gas-phase ion-pair formation e⁻ + ZnMe(OSiH3) → Zn(OSiH3)⁻ + CH3⁺ + e⁻ / ωB97M-V//ωB97X-D3(BJ) (remark: not checked against measurements) / thermochemical onset at 0 K: 10.93 eV